Calculated properties

## SnW2MoS8 [Pmm2]
rVV10 results
density of electronic states g(E) within roughly 0.4 eV on either side of the Fermi level: 0.213 states/eV per atom

## La3ZnO [Imma], neutral vacancy on the oxygen sublattice (V_O), 30-atom cell, from the pure elements
r2SCAN+rVV10 results
defect formation enthalpy ΔHf: 7.1 eV

## Mg2SeI2, freestanding sheet
r2SCAN meta-GGA results
conduction band minimum below the vacuum level: 3.3 eV

## Fe4GaAl5 [P4/mmm], (110) surface, 6.2 Å film
DFT (PBEsol) results
density of electronic states g(E) within roughly 0.2 eV on either side of the Fermi level: 0.917 states/eV per atom
spin polarization around the Fermi energy: -52.54 %
highest spin moment of any atom: 2.040 μB

## CaTiO3 [R-3], neutral antisite calcium on the titanium sublattice (Ca_Ti), 40-atom cell, from the pure elements
DFT (PBEsol) results
defect formation enthalpy ΔHf: 6.5 eV

## Pb8S5Se3 [Cm]
DFT (PBEsol) results
enthalpy of formation: -0.6 eV per atom

## TiTa2AlC2 [P63/mmc], Si substituting for Al, 1 in 8
r2SCAN meta-GGA results
density of electronic states g(E) within roughly 0.4 eV on either side of the Fermi level: 0.271 states/eV per atom

## BaAlGe [P-6m2], neutral vacancy on the aluminum sublattice (V_Al), 24-atom cell
DFT-LDA results
density of electronic states g(E) within roughly 0.4 eV on either side of the Fermi level: 0.546 states/eV per atom

## AuSb2F12 [P-1], neutral copper interstitial defect (Cu_i), 30-atom cell, from the pure elements
r2SCAN+D3(BJ) results
remark: doubtful: a missing or small moment may come from starting with too little spin, or none
defect formation enthalpy ΔHf: -1.1 eV

## MnPd10(100) [C2/m], 13.4 Å film
r2SCAN meta-GGA results
density of electronic states g(E) within roughly 0.2 eV on either side of the Fermi level: 1.049 states/eV per atom
spin polarization around the Fermi energy: -35.79 %
highest spin moment of any atom: 4.241 μB

## Hf2Ir6B [Fm-3m]
sX-LDA results
computed bandgap: 0.0 eV

## BiGaSnTe [R3m], freestanding sheet, 1 layer
r2SCAN meta-GGA results
remark: doubtful
conduction band minimum below the vacuum level: 3.8 eV

## NaDySe2 [R-3m], (11-20) surface, 4.1 Å film
SCAN+rVV10 results
conduction band minimum below the vacuum level: 5.0 eV

## Si3C(001) [Cmcm], 5.0 Å film
MS-PBEl results
work function φ: 4.7 eV

## La2AgCu4Ge3 [P-4m2]
HSE06 hybrid DFT results
density of electronic states g(E) within roughly 0.4 eV on either side of the Fermi level: 0.301 states/eV per atom

## Y3ScC2Se2(11-20) [P3m1], 7.3 Å film
DFT (PBEsol) results
specific surface energy: 1.3 J m-2